Calculated properties

Task: estimate the the study of doping limits (r2SCAN, against HSE06's band edges) result for AlKTe₂ (space group #140).
Answer: EC − EF at the n-type doping limit 0.65 eV

Task: estimate the the study of doping limits (r2SCAN+rVV10, against HSE06's band edges) result for Bi₃SbTe₆ (space group #166).
Answer: EC − EF at the n-type doping limit 0.01 eV and p-type Fermi-level pinning energy above the valence-band maximum -0.26 eV

Task: estimate the the study of doping limits (r2SCAN, against HSE06's band edges) result for Al₂Se₃ (space group #9).
Answer: EC − EF at the n-type doping limit 0.06 eV, p-type Fermi-level pinning energy above the valence-band maximum 0.02 eV and larger of the n-type and p-type doping limits 0.06 eV

Q: What does the study of doping limits (r2SCAN+rVV10, against HSE06's band edges) give for Ra3Sb4 (space group Fdd2)?
A: The EC − EF at the n-type doping limit is -0.44 eV.

Task: estimate the the study of doping limits (r2SCAN+rVV10, against HSE06's band edges) result for PbSb₂Te₄ (space group #166).
Answer: EC − EF at the n-type doping limit 0.38 eV, p-type Fermi-level pinning energy above the valence-band maximum -0.08 eV and larger of the n-type and p-type doping limits 0.38 eV

Task: estimate the the study of doping limits (r2SCAN, against HSE06's band edges) result for open-framework Si (Si24) (space group Cmcm).
Answer: EC − EF at the n-type doping limit -1.15 eV, p-type Fermi-level pinning energy above the valence-band maximum -1.12 eV and lesser of the p-type doping limit above EV and the n-type doping limit below EC -1.15 eV

Task: estimate the the study of doping limits (r2SCAN, against HSE06's band edges) result for CeCa₂O₄ (space group #55).
Answer: EC − EF at the n-type doping limit 0.61 eV

Task: estimate the the study of doping limits (r2SCAN+rVV10, against HSE06's band edges) result for Sn₂Na₂Se₃ (space group #199).
Answer: EC − EF at the n-type doping limit 0.552 eV

Task: estimate the the study of doping limits (r2SCAN+rVV10, against HSE06's band edges) result for Bi₂GeS₄ (space group #160).
Answer: EC − EF at the n-type doping limit 0.32 eV and p-type Fermi-level pinning energy above the valence-band maximum 0.76 eV

Task: estimate the the study of doping limits (r2SCAN, against HSE06's band edges) result for Ag2Ga2TeS3 (space group C2).
Answer: EC − EF at the n-type doping limit 0.561 eV and p-type Fermi-level pinning energy above the valence-band maximum 0.18 eV

Q: What does the study of doping limits (r2SCAN, against HSE06's band edges) give for Sn₃SiO₅ (space group #9)?
A: The EC − EF at the n-type doping limit is 0.71 eV and the p-type Fermi-level pinning energy above the valence-band maximum is 0.42 eV.

Task: estimate the the study of doping limits (r2SCAN+rVV10, against HSE06's band edges) result for TiLi₄S₄ (space group #121).
Answer: EC − EF at the n-type doping limit 0.43 eV and p-type Fermi-level pinning energy above the valence-band maximum 1.39 eV

Task: estimate the the study of doping limits (r2SCAN+rVV10, against HSE06's band edges) result for defect chalcopyrite HgGa2Se4 (space group I-4).
Answer: EC − EF at the n-type doping limit 0.02 eV and p-type Fermi-level pinning energy above the valence-band maximum 0.53 eV

Q: What does the study of doping limits (r2SCAN+rVV10, against HSE06's band edges) give for TeSO₄ (space group #9)?
A: The EC − EF at the n-type doping limit is 1.80 eV.

Task: estimate the the study of doping limits (r2SCAN+rVV10, against HSE06's band edges) result for CdHgMg₂S₄ (space group #121).
Answer: EC − EF at the n-type doping limit -0.01 eV, p-type Fermi-level pinning energy above the valence-band maximum 0.38 eV and lesser of the p-type doping limit above EV and the n-type doping limit below EC -0.01 eV

Q: What does the study of doping limits (r2SCAN, against HSE06's band edges) give for NaGe3P3 (space group Pmc21)?
A: The EC − EF at the n-type doping limit is 0.07 eV, the p-type Fermi-level pinning energy above the valence-band maximum is 0.71 eV and the lesser of the p-type doping limit above EV and the n-type doping limit below EC is 0.07 eV.

Task: estimate the the study of doping limits (r2SCAN, against HSE06's band edges) result for ZnAlAsS (space group R3m).
Answer: EC − EF at the n-type doping limit 0.57 eV, p-type Fermi-level pinning energy above the valence-band maximum 0.31 eV and larger of the n-type and p-type doping limits 0.57 eV

Q: What does the study of doping limits (r2SCAN, against HSE06's band edges) give for pyrochlore Hf₂Nd₂O₇?
A: The EC − EF at the n-type doping limit is 0.61 eV and the p-type Fermi-level pinning energy above the valence-band maximum is 1.24 eV.

Q: What does the study of doping limits (r2SCAN+rVV10, against HSE06's band edges) give for Sc₂GeTe₄ (space group #227)?
A: The EC − EF at the n-type doping limit is 0.94 eV and the p-type Fermi-level pinning energy above the valence-band maximum is -0.58 eV.

Q: What does the study of doping limits (r2SCAN+rVV10, against HSE06's band edges) give for MgEr₂Te₄ (space group #227)?
A: The EC − EF at the n-type doping limit is -0.74 eV, the p-type Fermi-level pinning energy above the valence-band maximum is -0.08 eV and the larger of the n-type and p-type doping limits is -0.08 eV.

Task: estimate the the study of doping limits (r2SCAN+rVV10, against HSE06's band edges) result for Al₂Mg₂Te₂Se₃ (space group #164).
Answer: EC − EF at the n-type doping limit 0.487 eV and p-type Fermi-level pinning energy above the valence-band maximum 0.99 eV

Q: What does the study of doping limits (r2SCAN+rVV10, against HSE06's band edges) give for Rb₂GeTe₅ (space group #140)?
A: The EC − EF at the n-type doping limit is 0.23 eV.

Task: estimate the the study of doping limits (r2SCAN+rVV10, against HSE06's band edges) result for Pr₂PbSe₄ (space group #122).
Answer: EC − EF at the n-type doping limit 0.63 eV, p-type Fermi-level pinning energy above the valence-band maximum 1.33 eV and larger of the n-type and p-type doping limits 1.33 eV

Task: estimate the the study of doping limits (r2SCAN, against HSE06's band edges) result for monoclinic Ga₂S₃.
Answer: EC − EF at the n-type doping limit 0.22 eV and p-type Fermi-level pinning energy above the valence-band maximum 0.25 eV

Q: What does the study of doping limits (r2SCAN, against HSE06's band edges) give for Mg4ZnSe5 (space group R3m)?
A: The EC − EF at the n-type doping limit is -0.217 eV.

Q: What does the study of doping limits (r2SCAN+rVV10, against HSE06's band edges) give for CsBi2CuS4 (space group Cmc21)?
A: The EC − EF at the n-type doping limit is 0.27 eV, the p-type Fermi-level pinning energy above the valence-band maximum is 0.16 eV and the larger of the n-type and p-type doping limits is 0.27 eV.

Task: estimate the the study of doping limits (r2SCAN, against HSE06's band edges) result for Al₂Zn₃S₆ (space group #146).
Answer: EC − EF at the n-type doping limit 1.04 eV and p-type Fermi-level pinning energy above the valence-band maximum 0.99 eV

Q: What does the study of doping limits (r2SCAN+rVV10, against HSE06's band edges) give for GeSb₄Se₇ (space group #164)?
A: The EC − EF at the n-type doping limit is 0.33 eV.

Q: What does the study of doping limits (r2SCAN+rVV10, against HSE06's band edges) give for Bi₄PbTe₇ (space group #164)?
A: The EC − EF at the n-type doping limit is 0.168 eV and the p-type Fermi-level pinning energy above the valence-band maximum is 0.19 eV.

Task: estimate the the study of doping limits (r2SCAN, against HSE06's band edges) result for Al₂Cu₂TeSe₃ (space group #5).
Answer: EC − EF at the n-type doping limit 1.04 eV and p-type Fermi-level pinning energy above the valence-band maximum 0.02 eV

Task: estimate the the study of doping limits (r2SCAN, against HSE06's band edges) result for TiFe₂Si (space group #225).
Answer: EC − EF at the n-type doping limit 0.738 eV and p-type Fermi-level pinning energy above the valence-band maximum -0.20 eV

Task: estimate the the study of doping limits (r2SCAN+rVV10, against HSE06's band edges) result for Cu₂RbI₃ (space group #63).
Answer: EC − EF at the n-type doping limit 2.46 eV